outward O diffusion at the mixed Si/Ti-terminated (131) surface of C54-TiSi2, axes a < b < c, the most weakly bound atom of an adsorbed layer of 5.4 O atoms/nm² (4 per cell), with the others left on the surface, from its most stable site up to 2.15 Å deep to that on the surface
functional: rev-vdW-DF2
remark: not checked against measurements; metastable, as a structure with another adatom moved lies lower; a lower route may have been missed; the saddle leads to a state with another adatom moved
overall energy barrier without zero-point correction: 0.07 eV
barrier zero-point correction ΔZPE: -0.02 eV
pre-exponential factor k0 of the rate coefficient at 300 °C: 6.9e+12 s⁻¹

monoclinic HfO2 (space group P2_1/c, #14), Sc_Hf-Sc_Hf associate, charge -1, spin 1/2, about C1 symmetry, nucleus: Hf with 7 O at 2.04 to 2.23 Å, 2.21 Å from the atom with the most spin
functional: HSE06
remark: this charge is never the stable one; the isotropic part lacks core polarization
Hf-177 isotropic HFCC: -16.3 MHz
dipolar ¹⁷⁷Hf hyperfine coupling constant T (A∥ = a_iso + 2T): -0.71 MHz

hexagonal La2O3 (space group P-3m1, #164), Ge_La defect, μ_tot(q = -1) = 0 μB, μ_tot(q = -2) = 1 μB
functional: r2SCAN
remark: one charge is never the lowest (negative U); the host also self-traps holes; such energies were too low in their lab check
vertical luminescence energy for valence-band hole capture, initial defect charge -2: 2.19 eV

alpha-quartz SiO2, Hf_Si-F_i associate, net magnetization 1 μB (q = 0), 0 μB (q = -1), metastable geometry for q = 0
functional: HISS
remark: such values missed their lab check
vertical luminescence energy for conduction-band electron capture, initial defect charge 0: 4.38 eV
optical ionization energy (vertical) for electron detrapping from charge -1: 8.40 eV
vertical luminescence energy for valence-band hole capture, initial defect charge -1: 0.57 eV
E_abs for hole photoemission to the valence band from q = 0 (vertical): 4.59 eV

Ru(PF3)3/RuAl(110) with mixed Al/Ru termination
functional: rev-vdW-DF2
nearest surface Al distance from adsorbate Ru: 2.55 Å
minimum Ru-Ru bond length between adsorbate and surface: 2.58 Å
nearest surface Ru distance from adsorbate P: 2.17 Å
maximum Ru–P bond distance in the adsorbate: 2.96 Å
maximum F–P bond distance in the adsorbate: 1.62 Å

rutile GeO2 (space group P42/mnm), As on Ge's site, charge 0, spin 1/2, about D2h symmetry, nucleus: Ge with 6 O at 1.88 to 1.91 Å, 3.45 Å from the atom with the most spin, mean of 4 alike
functional: DD-PBE0 on HSE06 geometries
remark: this charge is never the stable one; the isotropic part lacks core polarization
⁷³Ge Fermi contact hyperfine interaction: -14.1 MHz
⁷³Ge axial hyperfine parameter b (defined by A∥ = a + 2b): -0.27 MHz

β-Ga2O3 (space group C2/m, #12), Li_Ga-Sn_Ga associate, charge +1, spin 1, on the Ga site with 4 O at a mean 1.84 Å and the Ga site with 6 O at a mean 2.00 Å, about Cs symmetry, nucleus: Li with 4 O at 1.83 to 1.93 Å, part of the defect, 1.93 Å from the atom with the most spin
functional: HSE06
p contribution to the site's PAW-sphere spin magnetisation: -0.002 electrons

interstitial O near the interface of amorphous La2O3 on amorphous SiO2, 5.3 Å into the amorphous La2O3 from interface 1, bonded to 3 La + 1 O at charge +2, bonded to 4 La at charge -2
functional: HSE06
remark: one site in one model; a metastable level; this method missed its lab check
defect level (+2/+1) above EV of a-La2O3: 1.89 eV
separation between the amorphous La2O3 conduction-band edge and the +2/+1 trap level, EC − Et: 2.83 eV
defect level (+2/+1) above EV of a-SiO2: 4.04 eV
separation between the amorphous SiO2 conduction-band edge and the +2/+1 trap level, EC − Et: 3.44 eV
defect level (+1/0) above EV of a-La2O3: 0.71 eV
separation between the amorphous La2O3 conduction-band edge and the +1/0 trap level, EC − Et: 4.01 eV

a regular Hf-O bond near the interface of HfO2 on Si(001), 1.7 Å into the amorphous HfO2 from interface 1, the upper (001) face of Si against HfO2, total charge 0, reaction: among the atoms of Hf-O + H2O, a step that breaks Si-O, Hf-O and O-H and forms Si-O, Si-O and O-H
functional: HISS + transition-state theory with a kT/h prefactor
remark: one path at one site in one model; a more direct path may be much lower; more than one step, with one saddle converged; not checked against measurements
common logarithm of the forward rate coefficient in s⁻¹, with zero-point correction, at 125 °C: -7.2
common logarithm of the forward rate coefficient in s⁻¹, with zero-point correction, at 400 °C: 1.2

near-interface Si dangling bond with two Si and one Ge back-bonds at SiO2 on Si-strained Si0.5Ge0.5(001), 0.8 Å into the Si0.5Ge0.5 from interface 2, total charge 0, reaction: Si• + HCl → Si-Cl + H
functional: RPBE
remark: one path at one site in one model; the released atom ends up bonded, not free; not checked against measurements
energy change of the reaction (products minus reactants): -0.95 eV

clean Ni(111), ordered monolayer of the thiol C8H18S (R-SH → RS* + ½ H2, R = octyl), 2-molecule cell, 5.5 molecules/nm²
functional: rev-vdW-DF2
remark: this kind of calculation missed its lab check; such tilts were far too large
avg. tail tilt vs. surface normal: 21.5 deg

CH3CH(CH3)NCCH3 adsorbed on Al/Cu-terminated η2-CuAl(001) (axes b < c < a)
functional: optB88-vdW//rev-vdW-DF2
remark: the same calculation in rev-vdW-DF2 missed its lab check
formation energy referenced to gas-phase CH4, NH3 and H2: 2.88 eV

gas-phase ion-pair formation e⁻ + VCl3(NHtBu) → VCl2(NHtBu)⁺ + Cl⁻ + e⁻
functional: ωB97M-V//ωB97X-D3(BJ)
remark: not checked against measurements
thermochemical threshold at 0 K: 7.67 eV

parallel-stacked WSi2N4 bilayer on the sliding path from AbBcBbA BcCaCcB to AbBcBbA CaAbAaC stacking, vertical pressure Pz = 8 GPa, site labels in bottom-up order, uppercase anions
functional: optB86b-vdW
remark: the same calculation in r2SCAN+rVV10 missed its lab check
domain wall (DW) width (shear type, Frenkel-Kontorova estimate): 4.07 nm

gas-phase ion-pair formation e⁻ + Ni(EtCp)H → Ni(EtCp)⁺ + H⁻ + e⁻
functional: CCSD(T)//ωB97X-D3(BJ)
remark: not checked against measurements; a ground state's spin is unsure
thermochemical threshold at 0 K: 8.80 eV

amorphous In-Ga-Zn oxide (In:Ga:Zn = 1:2:1), Ga atom (bonded to 4 O; 2.58 Å from the defect) at interstitial H (charge -1; as a hydroxyl; nearest metals Zn at 2.5 Å, Zn at 2.5 Å, Ga at 2.6 Å, Ga at 2.6 Å and Ga at 2.9 Å)
functional: r2SCAN
remark: such values missed their lab check; a learned potential made the glass; metals trap two of the electrons, and in HSE06 such forms are almost never as stable as charge +1; includes a lasting rearrangement of the glass
⁷¹Ga quadrupole coupling constant (C_Q): 29.3 MHz
asymmetry ηQ of the quadrupole coupling tensor: 0.89

the reaction Zr(CH3O)(MeCp)(CH3)* → Zr(MeCp)(CH3)* + CH3O* on Si-terminated ZrSi2(021) (axes c < a < b)
functional: r2SCAN+rVV10//rev-vdW-DF2
remark: the same calculation in rev-vdW-DF2 missed its lab check
activation barrier relative to the adsorbed reactant: 0.77 eV

amorphous In-Ga-Zn oxide (In:Ga:Zn = 5:1:6), Zn atom (bonded to 5 O; 3.03 Å from the defect) at an O vacancy with one H 3.7 Å away (charge -1; as H on metal; the missing O was bonded to 2 In and 2 Zn; the metals nearest to the vacant site are Zn at 1.8 Å, In at 2.0 Å, Zn at 2.3 Å, In at 2.7 Å and In at 3.4 Å)
functional: HSE06 on r2SCAN geometries
remark: such values missed their lab check; a learned potential made the glass; it may ionize in a larger cell; metals trap two of the electrons, and in HSE06 such forms are almost never as stable as charge +1
QCC C_Q for Zn-67: 18.5 MHz

AB-type thermal ALD process for Ni2Al3 on Al-terminated Ni2Al3(10-11) (A = Ni(iPr-dad)2, B = Al(C2H5)3), doses: 10 Pa for 2 s then 100 Pa for 10 s, with 5 s purges, iPr-dad: 1,4-diisopropyl-1,4-diazabutadiene
functional: a mean-field microkinetic model on rev-vdW-DF2 (worse than guessing on published processes)
remark: this model missed its lab check; the precursor already loosens a ligand as it lands; the model has no sink for the precursor's carbon, so any that stays limits growth; no growth of Ni2Al3, with solid AlN favoured; that may be false, as this functional puts deposition too far uphill; the co-reactant alone keeps depositing its own metal
net number of Al atoms deposited per unit area per cycle at 200 °C: 0.33 atoms/nm²
net number of Ni atoms deposited per unit area per cycle at 200 °C: 0.00 atoms/nm²

V_O near the SiO2/Si(001) interface, 5.9 Å into the amorphous SiO2 from interface 1, total charge +1, reaction: Si-H-Si → Si-Si + H on a nearby anion
functional: r2SCAN
remark: one path at one site in one model; not checked against measurements
Ea (forward): 2.22 eV
ETS − EFS: 1.69 eV
energy change of the reaction (products minus reactants): 0.53 eV

SiH3SiH2SiH2 adsorbed on the Si-terminated TaSi2(10-12) surface precovered with 11.8 Si atoms/nm², in-plane cell area 1.53 nm²
functional: rev-vdW-DF2
remark: this method missed its lab check on clean surfaces
formation energy referenced to gas-phase SiH4 and H2: -1.07 eV

bare AlN(10-10), N atom (bonded to 2 C and Si, and to Al of the surface) of intact adsorbed SiH3(NMe2), coverage 1.08 per nm²
functional: r2SCAN+rVV10
remark: at best metastable, as a reacted form is lower
r(N-C): 1.49 Å
r(N-Si): 1.99 Å
bond length between adsorbate N and surface Al: 2.13 Å
vertical position with respect to the top non-H surface atom prior to adsorption: 1.9 Å

gaseous SnOBr2, name: dibromooxotin
functional: G0W0@ωB97X-D3(BJ)//ωB97X-D3(BJ)
binding energy of the occupied level numbered 1 from the HOMO, degenerate sets counted once: 10.4 eV

bare Ge(100), with buckled dimers (p(2×2)), N atom (in C2H6N; bonded to 2 C, and to Ge of the surface) of reacted Sn(NMe2)4 (split into C6H18N3Sn (on Ge) and C2H6N (on Ge)), coverage 0.78 per nm²
functional: r2SCAN ΔSCF on r2SCAN+rVV10 geometries
remark: its lab check passed, but had no case like this; other products may be lower
N 1s binding energy (referenced to the vacuum level of the adsorbate-free surface, calibrated to one measured line): 402.65 eV

clean silicon (111) surface with its 2×2 adatom–rest-atom reconstruction, C atom (in CH3; bonded to 3 H, and to Si of the surface) of reacted GaMe3 (split into C2H6Ga (on Si) and CH3 (on Si)), adsorbate coverage of 0.65 per nm²
functional: r2SCAN ΔSCF on r2SCAN+rVV10 geometries
remark: not checked against measurements; the real surface's full reconstruction is left out; other products may be lower
C 1s binding energy shift with respect to C bound to 3 H and one Ga in gaseous trimethylgallium: -0.69 eV
ground-state (initial-state) contribution to the C 1s CLS relative to C bonded to 3 H and Ga in gas-phase GaMe3: 1.14 eV
ΔEFS for C 1s relative to C bonded to 3 H and Ga in gaseous GaMe3: -1.83 eV

gas-phase oxidative addition Cu(hfac) + CH3CH2I → Cu(C2H5)(hfac)I, hfac: hexafluoroacetylacetonate
functional: ωB97X-D3(BJ)
remark: a species has a lower, rearranged form
distance in the product between the formerly bonded C and I atoms: 2.89 Å
C–I Mayer bond order in the product (broken bond): 0.24
Cu–C internuclear separation for the product's new bond: 1.98 Å
Mayer bond order (MBO) of the newly formed Cu–C bond in the product: 0.75
Cu–I internuclear separation for the product's new bond: 2.40 Å
Mayer bond order (MBO) of the newly formed Cu–I bond in the product: 0.95

interstitial O near the interface of amorphous Al2O3 on amorphous InGaZn4O7, 0.1 Å into the amorphous Al2O3 from interface 1, bonded to 2 O at charge +2, bonded to 2 Al + 3 Zn at charge -2
functional: HISS
remark: one site in one model; not converged with the cell's size; the same calculation in HSE06 missed its lab check
defect level (+2/0) above EV of a-InGaZn4O7: 1.06 eV

TiN (space group Fm-3m, #225), Cr_Ti defect
functional: PBEsol on r2SCAN geometries
remark: not checked against measurements
heat of solution of chromium (references: bulk Cr and bulk Ti): 2.91 eV

the reaction Ru(acac)3* → Ru(CH3C(O)CHC(CH2)O)(acac)2* + H* on Ru(0001) precovered with 3.1 C2H5 per nm², 1.59 nm² cell, acac: acetylacetonate
functional: rev-vdW-DF2
remark: this method missed its lab check on clean surfaces' barriers
activation barrier relative to the adsorbed reactant: 0.50 eV
ΔΔE_TS (covered − clean, each vs. gas phase): 0.93 eV

amorphous InGaZnO4 with a low mass density of 5.24 g cm⁻³, O atom (neighbours Ga at 1.82 Å (which has 5 O), Ga at 1.89 Å (4 O), In at 2.09 Å (5 O)), defect-free, quenched sample 7, rearranged to a lower-energy structure, broadened by 1 eV, energy axis aligned to the experimental ZnO peak
functional: LAK with a full core hole on r2SCAN geometries
remark: not checked against measurements; a learned potential made the glass
X-ray absorption cross-section σ at O K-edge peak 1 of 2: 0.81 Mb
O K-edge XANES peak height (absolute cross section, 2nd of 2 peaks): 1.18 Mb

amorphous gallium zinc oxide with an atomic Ga:Zn ratio of 1:5, O atom (bonded to 4 Zn; to 5 Zn without the defect; 1.77 Å from the defect) at interstitial H (charge +1; as a hydroxyl; nearest metals Zn at 2.5 Å, Zn at 2.5 Å, Zn at 2.6 Å, Zn at 2.8 Å and Zn at 2.9 Å)
functional: r2SCAN
remark: not checked against measurements; a learned potential made the glass; includes a lasting rearrangement of the glass; without the cell's charged background, about 0.2 eV higher per unit of positive charge; with the core hole its sign may differ
initial-state O 1s core-level binding energy shift relative to the O average in the defect-free film: -0.26 eV
initial-state O 1s core-level binding energy shift relative to the same atom in the defect-free structure: 0.23 eV

reaction SiHC(CH3)(NCH3)2* → Me-amd* + SiH* on Ni/Si-terminated NiSi(010) (axes b < a < c), Me-amd: N,N'-dimethylacetamidinate
functional: rev-vdW-DF2
remark: not checked against measurements
reaction energy E_rxn, non-interacting separate adsorbates: -1.00 eV